Ga4Si [#13]
functional: r2SCAN
density: 5.20 g/cm³
cohesive energy: 3.17 eV/atom
states at Fermi level: 0.151 per eV per atom

Nb2SiO5 [P-1]
functional: r2SCAN
formation energy: -2.7 eV per atom

ZrCo3Ge3 [#65]
functional: r2SCAN
density: 8.48 g/cm³
energy above competing phases: 82 meV/atom
cohesive energy: 4.78 eV/atom
states at Fermi level: 0.45 per eV per atom

Na2Ca6Mg3MnIr4O24 [#2]
functional: HSE06
calculated band gap: 0.6 eV

Tm4ScOsTe4 [#8]
functional: r2SCAN+rVV10
remark: 4f moments left out
largest atomic moment: 0.11 μB
magnetisation: 0.04 T
size of the spin polarisation at Fermi level: 38 %

Sr2CuNiCoFeN4 [#99]
functional: r2SCAN
volume: 14 Å³ per atom

Ti5VCrBi [#123]
functional: PBEsol+DMFT at 600 K with a fixed double counting
magnetic ions' share of the states at the poorer edge of the gap by DMFT, taken as 0 if there is no gap or a wide band sets it: 0.00 %

spinel Ni2GeO4
functional: r2SCAN+U
magnetisation with spins free to turn: 0.00 T
lead of the lowest order, collinear or not, over parallel spins: 4 meV per magnetic atom

ErCoGe [#129]
functional: r2SCAN
remark: 4f moments left out
largest atomic moment: 1.34 μB
magnetisation: 0.00 T
size of the spin polarisation at Fermi level: 0.00 %
lead of parallel spins over the best other order: -40 meV per magnetic atom

Ca3Y2Sb4 [#20]
functional: r2SCAN
net magnetic moment: 0.0 μB per atom

Pt3C [P-3]
functional: r2SCAN
density: 17.51 g/cm³
energy above competing phases: 66 meV/atom
cohesive energy: 6.10 eV/atom
states at Fermi level: 1.28 per eV per atom

Zr4Mn7Be [#164]
functional: r2SCAN
remark: the magnetic order is undecided
largest atomic moment: 3.34 μB
magnetisation: 0.14 T
size of the spin polarisation at Fermi level: 6 %
lead of parallel spins over the best other order: -61 meV per magnetic atom

Cs8Na2Pb2(N3)S6 [#2]
functional: r2SCAN
net magnetic moment: 0.0 μB per atom

Ru4B [#194]
functional: r2SCAN
formation energy: 0.0 eV per atom

MnFeSn4 [P4/nbm]
functional: r2SCAN
largest atomic moment: 3.56 μB
magnetisation: 0.00 T
size of the spin polarisation at Fermi level: 0.00 %
lead of parallel spins over the best other order: -26 meV per magnetic atom

YRhSe3 [#12], spin-restricted
functional: r2SCAN+rVV10
density: 6.49 g/cm³
cohesive energy: 4.95 eV/atom